Calculated properties

* scandium trialuminide, open step edge parallel to [112̄] between (111) terraces, L12 structure, unreconstructed, one layer high, from the vicinal (243) surface with terraces 8.6 Å wide, second lowest-energy edge termination in PBEsol at midway chemical potentials, whose least coordinated atom is Al with 6 neighbours, with 0.33 fewer Sc atoms per period than the crystal and its terraces would have, for the Sc atom with 8 neighbours within 3.46 Å: GGA-PBEsol z − z_bulk (z along the outward normal of the vicinal surface) 0.03 angstrom, average bond length change relative to bulk 0.1 %, occupied d-band center relative to the Fermi level -1.24 eV
* the reaction SiFI2* → SiFI* + I* on Si-terminated tetragonal WSi2(112): rev-vdW-DF2 (remark: not checked against measurements; the surface itself rearranges) ΔE_rxn (species adsorbed separately) -0.34 eV
* lone Cu adatom at a step of Al(100) whose edge runs along a close-packed row: r2SCAN+rVV10 dNN(Al) at the step foot 2.39 angstrom, absolute Hirshfeld spin magnetic moment at the base of the step 0.00 Bohr magnetons
* surface reaction SiCl₂OCH(CH₂N(CH₃)₂)(CH₃)(ads) → dmap(ads) + SiCl₂(ads) on Ni/Si-terminated NiSi(111), dmap: 1-dimethylamino-2-propoxide: r2SCAN+rVV10//rev-vdW-DF2 (remark: the same calculation in rev-vdW-DF2 missed its lab check) Ea from the adsorbed reactant 0.44 eV
* isolated neutral Cu–Ga diatomic system, most stable electronic state found within the spin-unrestricted approach: scalar-relativistic r2SCAN net number of unpaired spins at a separation of 0.6 Å 2, net number of unpaired spins at a separation of 0.7 Å 2, net number of unpaired spins at a separation of 0.8 Å 2, net number of unpaired spins at a separation of 0.9 Å 2, net number of unpaired spins at a separation of 1.1 Å 2, net number of unpaired spins at a separation of 1.2 Å 2
* *SiBrCH₃ → *CH₃ + *SiBr on the Si-terminated (112) facet of tetragonal-phase MoSi₂: RPBE//rev-vdW-DF2 (remark: not checked against measurements; the surface itself rearranges) ΔE_rxn (species adsorbed separately) -0.24 eV
* the fifth transition state in the aqueous cleavage of the Si-N bond of Si(NH2)3-N(SiH3)2 (a cluster model of silicon nitride) by HF with acetic acid, 3 further explicit waters, etchant at 1 mol/L, its parts already together, associative path; at this point: H transfer: ωB97M-V/SMD//B3LYP-D4 Wiberg bond index (WBI) for the Si-N bond to the departing group 0.51, intrinsic atomic orbital (IAO) charge on the Si center 1.74 e, IAO atomic charge on the departing N atom -1.22 e
* Au (Fm-3m), twin lamella three spacings thick on (111), both faces together: PBEsol on r2SCAN geometries (remark: not checked against measurements) planar fault energy 30.0 mJ/m²
* electron-induced dipolar dissociation (DD) of an isolated AgH molecule into Ag⁺ and H⁻: ωB97M-V//ωB97X-D3(BJ) (remark: not checked against measurements) thermochemical reaction threshold ΔE(0 K) 8.87 eV
* step in which adsorbed Pt(CH₃)₂ and adsorbed H react to give adsorbed Pt(CH₃) and adsorbed CH₄ on Pt(111): r2SCAN+rVV10//rev-vdW-DF2 (remark: this method puts whole depositions too far uphill) ΔE_rxn (species adsorbed separately) 0.16 eV
* wurtzite GaN with Mg replacing Ga at the 180° domain wall on (213̄0), IDB* structure, kink-kink separation 2.5 cells, kink-mediated wall motion using the existing kinks, defect charge state q = -1, areal density 1/(87 Å²) on the wall: HSE06 on r2SCAN+rVV10 geometries (remark: not checked against measurements; uncorrected for its images' field, which can attract the wall) defect-to-DW binding energy (positive means attraction) 0.081 eV, energy difference between the two domains (absolute value) 0.000 eV
* decomposition of surface-bound CH₃C(C)OH to surface-bound CH₂C(C)OH and hydrogen adatom on Rh(211): r2SCAN+rVV10//rev-vdW-DF2 (remark: not checked against measurements; the slab's lower magnetic state isn't used) ΔE_rxn (species adsorbed separately) -0.39 eV
* amorphous SiO2 with 4.1 OH per nm², reaction Hhfac → hfac* + H* (by O-H scission, opening one of the surface's Si-O bonds; Hhfac = hexafluoroacetylacetone (enol)), 1.45 nm² cell, gas at 10 Pa: transition-state theory on HSE06-D3(BJ)//r2SCAN+rVV10 (remark: r2SCAN+rVV10 missed its lab check on sticking probabilities; one patch of a glass that a learned potential made; the product can fall back, so it assumes a further step that takes 1 s; the slab has a lower form; with estimated vibrations) log10 of the site-normalised net rate (s⁻¹) at 150 °C, parallel reactions not considered -13.9, log10 of the site-normalised net rate (s⁻¹) at 250 °C, parallel reactions not considered -14.4, log10 of the site-normalised net rate (s⁻¹) at 350 °C, parallel reactions not considered -14.8, log10 of the site-normalised net rate (s⁻¹) at 450 °C, parallel reactions not considered -15.0
* gas-phase addition of H₂O to MoOCl₃ to form Mo(OH)₂Cl₃: r2SCAN-D4//ωB97X-D3(BJ) (remark: not checked against measurements) ΔH‡(298 K) relative to separated reactants on the doublet surface 55.7 kJ mol⁻¹
* Si(111), with one H on each top Si atom, reaction Si-H* + AlMe3 → Si-AlMe2* + CH4 (ligand exchange on a hydrogen-ended surface), 1.15 nm² cell: transition-state theory on RPBE//r2SCAN+rVV10 (remark: not checked against measurements) log10(r/s⁻¹) per free site from the gas at 1 Torr and 100 °C -18.5, log10(r/s⁻¹) per free site from the gas at 1 Torr and 200 °C -14.6, log10(r/s⁻¹) per free site from the gas at 1 Torr and 300 °C -12.0, log10(r/s⁻¹) per free site from the gas at 1 Torr and 400 °C -10.1
* zinc blende gallium(III) antimonide (F4̄3m), Hf at the Ga position (Hf_Ga): r2SCAN+rVV10 with HSE06 band edges (remark: an unsure finite-size correction; spin-orbit coupling matters here, and is left out; less sure for a partly filled d or f shell; a charge may not be stable; this method missed its lab check) donor level (0/+) above Ev 0.74 eV, donor level (0/+) below Ec 0.14 eV, acceptor level (−/0) above Ev 0.82 eV, acceptor level (−/0) below Ec 0.06 eV
* the aqueous cleavage of the Si-N bond of Si(OH)3-NH2 (a cluster model of silicon nitride) by HF with HCl, 3 further explicit waters, etchant at 1 mol/L, its parts already together, associative path: ωB97M-V/SMD//B3LYP-D4 (remark: this method missed its lab check) electronic energy ΔE of the prereaction complex referenced to the free reactants -102.5 kJ mol⁻¹, ΔEel(separated reactants → TS1, Si–F formation + H transfer) -88.4 kJ mol⁻¹, electronic energy of the adduct intermediate relative to the separated reactants -145.5 kJ mol⁻¹, TS2 electronic energy (Si-N bond breaks, vs. free reactants) -109.7 kJ mol⁻¹, ΔE_elec of the product complex vs. separated reactants -193.0 kJ mol⁻¹
* a-Al₂O₃ (7.2 OH/nm²), reaction [C4H9O3P]H* + MoCl5 → [C4H9O3P]MoCl4* + HCl at a full inhibitor layer of butylphosphonic acid (bound by BuPO3H2 + OH* → PC4H10O3* + H2O; 5.4 per nm²), simulation cell cross-section 1.11 nm²: optB88-vdW//r2SCAN+rVV10 (remark: not checked against measurements; from a constrained structure, not a true saddle; one patch of a glass that a learned potential made; the reference layer relaxed to a lower form; the slab has a lower form; the true top may be higher) apparent activation energy relative to the separated reactants 0.90 eV, barrier height measured from the adsorbed state 1.59 eV
* aqueous-phase reaction of F⁻ with Ge(SiH₃)₃-H (SiGe cluster model) that breaks the Ge-H bond, 3 additional explicit water molecules, 1 M etchant, direct pathway without an adduct, not the lowest path found: r2SCAN-D4/SMD//B3LYP-D4 (remark: this method missed its lab check; ωB97M-V's barriers for Ge and SiGe are far above those from measured etch rates) Gibbs free energy barrier at 25 °C (largest rise from the reactants or any preceding minimum) 182.2 kJ mol⁻¹
* slab of Al₀.₂₅Ga₀.₇₅N with Si₃N₄-covered polar faces, mean line of the regular N atoms inside the amorphous Si3N4 in a stack: HSE06 ΔSCF (remark: one small model of the interface; includes this model's interface dipole) N 1s core-level energy below the Al₀.₂₅Ga₀.₇₅N valence band maximum, with one-point calibration to experiment 395.16 eV
* gas-phase reaction cyclo[C(CH(CH3)2)CH2CH2CH(CH3)CH2CH] → cyclo[C(CH(CH3)2)CH2CH2CH(CH3)CHCH] + H: PBE0-D3(BJ) (remark: not checked against measurements) reaction enthalpy at 298 K 330.3 kJ mol⁻¹, reaction entropy at 298 K and 1 bar 120 J/(mol K)
* a-In–Ga–Zn–O with cation ratio In:Ga:Zn = 4:1:1, O atom (bonded to 3 In; 3.54 Å from the defect) at an O vacancy holding one H (charge +1; as H on metal; the missing O was bonded to 4 In; nearest metals In at 2.0 Å, In at 2.3 Å, In at 2.6 Å, In at 2.6 Å and In at 3.5 Å): LAK on r2SCAN geometries (remark: such values missed their lab check; a learned potential made the glass) C_Q(¹⁷O) 3.03 MHz
* Ru(0001) (clean surface), reaction HfI4 → HfI3* + I* at a full inhibitor layer of butylphosphonic acid (bound by BuPO3H2 → PC4H10O3* + ½ H2; 5.7 per nm²), less one molecule per cell,, simulation cell cross-section 1.57 nm²: optB88-vdW//r2SCAN+rVV10 (remark: not checked against measurements; includes a rearrangement of the surface; the inhibitors move aside, over an unknown barrier; the reference layer relaxed to a lower form) energy of the adsorbed products relative to the separated reactants -3.34 eV
* a-In–Ga–Zn–O with cation ratio In:Ga:Zn = 2:1:1, H atom (neighbours Ga at 1.69 Å (which has 3 O), In at 2.03 Å (5 O); nearest O at 2.53 and 2.61 Å) at an O vacancy holding one H (charge -1; as H on metal; the missing O was bonded to 1 In and 2 Ga; nearest metals Ga at 1.8 Å, In at 2.1 Å, Ga at 2.7 Å, In at 3.2 Å and Zn at 3.3 Å): HSE06 on r2SCAN geometries (remark: such values missed their lab check, which had only other elements; a learned potential made the glass; it may ionize in a larger cell; metals trap two of the electrons, and in HSE06 such forms are almost never as stable as charge +1; includes a lasting rearrangement of the glass) ²H quadrupole coupling constant C_Q 0.046 MHz, asymmetry parameter of the nuclear quadrupole interaction 0.56